DFT results

elementary step HCHO* → HCO* + H* over the silicon-terminated (021) facet of C49-phase TiSi2 (axis convention a < c < b); harmonic transition-state theory on RPBE//rev-vdW-DF2 (remark: the surface itself rearranges); log10 of the forward rate constant in s⁻¹ (200 °C) 2.6; log10 of the forward rate constant in s⁻¹ (300 °C) 4.4; log10 of the forward rate constant in s⁻¹ (400 °C) 5.7
WC (space group P-6m2), randomly placed C vacancies, 2.9 per 100 lattice sites, or 6% of the C sites; LDA on PBEsol geometries; density of states at the Fermi level 0.22 states/(eV atom)
amorphous SiO2 with 4.1 OH per nm², etch step (*O)2SiF(OH) + HF(g) + NH3(g) → (*O)SiF2(OH) + *OH + NH3(g) (HF breaking the Si-O back bond, with NH3 as the proton's relay), at a site where one Si atom starts bonded to F at 1.59, O at 1.59, O at 1.61, O at 1.63 Å, 1.45 nm² cell; transition-state theory on r2SCAN+rVV10 (remark: this method missed its lab check on barriers; one patch of a glass that a learned potential made; one site of one small amorphous model; the products lie above the transition state; the reference surface relaxed to a lower form; the surface is metastable, as it has a lower form); log10 of the rate constant of crossing the barrier in s⁻¹ (from the adsorbed state, 25 °C) 4.1; log10 of the rate constant of crossing the barrier in s⁻¹ (from the adsorbed state, 250 °C) 7.6; log10 of the rate constant of crossing the barrier in s⁻¹ (from the adsorbed state, 600 °C) 9.5
amorphous InGaZnO_x (In/Ga/Zn molar ratio 1/2/1), Ga atom (bonded to 5 O; 3.82 Å from the defect) at interstitial H (charge -1; as H on metal; nearest metals Zn at 1.6 Å, In at 2.2 Å, Ga at 2.2 Å, Ga at 3.3 Å and Zn at 3.6 Å); HSE06 on r2SCAN geometries (remark: such values missed their lab check; a learned potential made the glass; usually not the lowest form at this charge; includes a lasting rearrangement of the glass; the sign means little, as η is near 1); quadrupole coupling C_Q of ⁷¹Ga -21.9 MHz
Ru2Si (space group Pnma), self-supporting film (orientation (001), thickness 0.99 nm), 16 atomic planes, Si termination top and bottom, bulk-truncated d_12(Si–Ru) = 0.24 Å, 300 K, I ∥ [100]; r2SCAN (remark: not checked against measurements); ballistic conductance per width (Fermi level shifted by -0.2 eV) 5.01 G₀/nm; ballistic conductance per width (Fermi level shifted by -0.1 eV) 5.08 G₀/nm; ballistic conductance per width (Fermi level shifted by +0.1 eV) 5.15 G₀/nm; ballistic conductance per width (Fermi level shifted by +0.2 eV) 5.28 G₀/nm
Si(110) surface with each topmost Si atom capped by one hydrogen atom, reaction Si-H* + SiHCl3 → Si-Cl* + SiH2Cl2, 10 Pa gas pressure, 1.25 nm² cell; transition-state theory on r2SCAN+rVV10 (remark: this method missed its lab check on sticking probabilities); log10 of the net rate per site in s⁻¹, ignoring competing reactions (150 °C) -20.1; log10 of the net rate per site in s⁻¹, ignoring competing reactions (250 °C) -16.3; log10 of the net rate per site in s⁻¹, ignoring competing reactions (350 °C) -13.6; log10 of the net rate per site in s⁻¹, ignoring competing reactions (450 °C) -11.7
a-TiO2 (4.1 OH/nm²), tetrakis(dimethylamido)hafnium adsorbed on a full inhibitor layer of aniline (bound by aniline + OH* → C6H6N* + H2O; 2.7 per nm²), less one molecule per cell,, 1.46 nm² supercell; r2SCAN+rVV10 (remark: one patch of a glass that a learned potential made); shortest distance from the molecule's N to an inhibitor's H 2.38 Å; shortest distance from the molecule's N to the surface's Ti 2.11 Å; shortest distance from the molecule's Hf to the surface's O 2.15 Å; height of the precursor's Hf above the undisturbed layer's top heavy atom -1.7 Å; net Bader charge of the adsorbed molecule 0.24 e
scission of surface-bound SiCl3CH3 into surface-bound CH3 and SiCl3 on Mo(110); harmonic transition-state theory on RPBE//rev-vdW-DF2 (remark: the path may rise further; only an estimate, as no saddle converged; further bonds break past the saddle; the reactant is unbound in this method, so this means little); log10 of the forward rate constant in s⁻¹ (200 °C) 9.6; log10 of the forward rate constant in s⁻¹ (300 °C) 10.0; log10 of the forward rate constant in s⁻¹ (400 °C) 10.3
C6H4NO2⁻ binding to [In(H2O)6]³⁺ in water to give [In(C6H4NO2)(H2O)4]²⁺ with release of 2 H2O, ligand, in any protonation state: picolinate; ωB97M-V/SMD//B3LYP-D4 with no outer waters (remark: this method missed its lab check; the method's mean absolute error on like measurements is 8.1 log units); log10 of the binding constant at 25 °C 17.0; standard Gibbs energy of reaction at 25 °C -97.2 kJ/mol
zincblende gallium(III) arsenide (space group F-43m), molybdenum interstitial defect, defect conc. 1E20/cm³, charge 0; r2SCAN + T-matrix and Boltzmann transport (remark: this method missed its lab check); mean phonon-defect scattering rate from the force-constant change alone (0.5 THz) 0.034 ns⁻¹; mean phonon-defect scattering rate from the force-constant change alone (1 THz) 0.77 ns⁻¹; mean phonon-defect scattering rate from the force-constant change alone (1.5 THz) 14 ns⁻¹; mean phonon-defect scattering rate from the force-constant change alone (2 THz) 120 ns⁻¹; mean phonon-defect scattering rate from the force-constant change alone (3 THz) 99 ns⁻¹; mean phonon-defect scattering rate from the force-constant change alone (4 THz) 67 ns⁻¹
the gas-phase dissociative ionization e⁻ + ZrCl3(OSiMe3) → ZrCl3⁺ + OSiMe3 + 2 e⁻; B2GP-PLYP-D3(BJ)//ωB97X-D3(BJ) (remark: not checked against measurements); thermochemical threshold energy at 0 K 13.80 eV
HfZrO4 (space group Pc), Al on Hf's site, polar orthorhombic phase, Hf and Zr in alternate (001) planes, charge 0, spin 1/2, about C1 symmetry, nucleus: Hf with 7 O at 2.01 to 2.44 Å, 2.44 Å from the atom with the most spin; HSE06 (remark: a lower, rearranged state exists); net spin on the atom (in its Voronoi cell) -0.008 electrons; net d spin on the atom (in its PAW sphere) -0.007 electrons
β-Si3N4(0001) with 6.0 NH2/nm² and 6.0 NH/nm², band of the antisymmetric C-H stretch of CH3 bonded to O (mixed with the symmetric C-H stretch of CH3 bonded to C; 2 modes per cell) at the reacting site after the step N-H* + Hf(MeCp)2Me(OMe) → N-Hf(MeCp)2(OMe)* + CH4, cell area 1.5 nm²; r2SCAN+rVV10 (remark: such values missed their lab check in r2SCAN+rVV10; the product may have lower forms); harmonic wavenumber (intensity-weighted mean) 3018 cm-1; anharmonic wavenumber (Morse estimate) 2885 cm-1; harmonic wavenumber with D in place of H 2239 cm-1
C⁺ production in the gas phase through e⁻ + CH → C⁺ + H + 2e⁻; r2SCAN-D4//ωB97X-D3(BJ) (remark: not checked against measurements); thermochemical threshold energy at 0 K 15.00 eV
perovskite SrTiO3 with 1 Ce for Ti in 4 formula units, stress-free, space group P1; PBEsol (remark: not checked against measurements); lowest zone-center optical phonon (20-atom cell, no LO-TO splitting) 61 cm-1; highest zone-center optical phonon (20-atom cell, no LO-TO splitting) 778 cm-1
amorphous indium gallium oxide with an atomic In:Ga ratio of 2:1, O atom (bonded to 3 In and 1 Ga; 3.28 Å from the defect) at interstitial H (charge -1; as a hydroxyl; nearest metals Ga at 2.4 Å, In at 2.5 Å, Ga at 2.6 Å, In at 2.6 Å and In at 2.7 Å); LAK on r2SCAN geometries (remark: such values missed their lab check; a learned potential made the glass; metals trap two of the electrons, and in HSE06 such forms are almost never as stable as charge +1); quadrupole coupling C_Q of ¹⁷O -3.65 MHz
HfSiO4 (space group I41/amd), Si on Hf's site, charge +2, spin 1, about C1 symmetry, nucleus: O with 1 Si at 1.57 Å and 1 Hf at 2.06 Å, 2.85 Å from the atom with the most spin; HSE06 (remark: a lower, rearranged state exists); net p spin on the atom (in its PAW sphere) 0.082 electrons
nickel monoaluminide (space group Pm-3m), oxygen displaced off-center from the nickel lattice site; RPBE + defect scattering theory (remark: not checked against measurements); residual resistivity in the dilute limit 11.8 μΩ cm per at.%
amorphous In-Ga-Zn oxide (In:Ga:Zn = 2:1:1), O atom (bonded to 3 In and 1 Zn; 2.69 Å from the defect) at an O vacancy holding two H (charge +2; as one H on metal and a hydroxyl; the missing O was bonded to 3 In and 1 Zn; nearest metals Zn at 1.8 Å, In at 2.1 Å, In at 2.4 Å, In at 2.4 Å and Ga at 3.8 Å); LAK on r2SCAN geometries (remark: such values missed their lab check; a learned potential made the glass); quadrupole coupling C_Q of ¹⁷O 2.54 MHz
amorphous InGaZnO_x (In/Ga/Zn molar ratio 2/1/3), O atom (neighbours Zn at 1.87 Å (which has 3 O), In at 2.17 Å (6 O), In at 2.20 Å (5 O), In at 2.25 Å (5 O); 2.56 Å from the defect) at an O vacancy (charge +2; the missing O was bonded to 2 In, 1 Ga and 1 Zn; nearest metals In at 2.4 Å, In at 2.5 Å, Zn at 2.6 Å, Ga at 2.8 Å and Zn at 2.9 Å); r2SCAN ΔSCF (remark: not checked against measurements; a learned potential made the glass; without the cell's charged background, about 0.2 eV higher per unit of positive charge); core-level O 1s binding-energy shift (relative to its element's mean in the defect-free film) 0.81 eV
hydroxylated monoclinic ZrO2(-111), with 4.5 bridging OH per nm², reaction MoCl5 → MoCl4* + Cl* at a full inhibitor layer of acetic acid (bound by AcOH + OH* → C2H3O2* + H2O; 4.5 per nm²), less one molecule per cell,, 1.33 nm² cell, gas at 10 Pa; transition-state theory on optB88-vdW//r2SCAN+rVV10 (remark: not checked against measurements; a higher saddle may lie on the way; an unconfirmed saddle; with estimated vibrations); log10 of the rate constant of the reaction from the adsorbed state in s⁻¹ (400 °C) 7.3
the Si vacancy on Si/Ta-terminated CuAl2-type Ta2Si(110), ideal cut, lowest-energy termination; PBEsol (remark: not checked against measurements; its lowest form is Ta vacancy plus Ta on Si's site; this ideal face wouldn't be stable in equilibrium); effective formation energy (against the bulk, stoichiometric crystal at 300 °C) 1.33 eV
CuAu-ordered Ga0.5Al0.5As, silver interstitial defect, ordered alloy, elemental reference states for all atomic chemical potentials; HSE06 (remark: a lower state may be missing; the guest may have taken a host atom's site; not checked against measurements); formation energy with Fermi level at valence band top (charge -1) 4.16 eV
scission of surface-bound OC(O)C(O)CC(O)O into surface-bound CC(O)C(O)O and CO2 on Cu(111); harmonic transition-state theory on r2SCAN+rVV10//rev-vdW-DF2 (remark: the same calculation in rev-vdW-DF2 missed its lab check on barriers); log10 of the forward rate constant in s⁻¹ (200 °C) 4.6; log10 of the forward rate constant in s⁻¹ (300 °C) 6.2; log10 of the forward rate constant in s⁻¹ (400 °C) 7.3; log10 of the backward rate constant in s⁻¹ (300 °C, per site at unit coverages) 7.5